Crystal; Symmetry; Functional; Remark; Highest zone-center phonon frequency [cm⁻¹]
intermetallic Sc2PdCu; P4/mmm; PET-OMAD-S (machine-learned potential); without LO-TO splitting; 259